Calculated properties

| Compound | System | Functional | Remark | Franck–Condon shift d<sub>FC</sub> in charge state +3, from the geometry of charge state +2 [eV] | Huang–Rhys S of the final charge state +3 after a vertical transition at the geometry of charge state +2 | ħΩ (charge +3, +3/+2 configuration coordinate) [meV] | Franck–Condon shift d<sub>FC</sub> in charge state +2, from the geometry of charge state +3 [eV] | Huang–Rhys S of the final charge state +2 after a vertical transition at the geometry of charge state +3 | ħΩ (charge +2, +3/+2 configuration coordinate) [meV] |
|---|---|---|---|---|---|---|---|---|---|
| wurtzite ZnO | Tc replacing Zn, N↑ − N↓ equivalent to 2 μB at q = +3 and 1 μB at q = +2 | DD-r2SCAN | the spin is unsure; such values missed their lab check | 0.87 | 21 | 37 | 0.91 | 22 | 37 |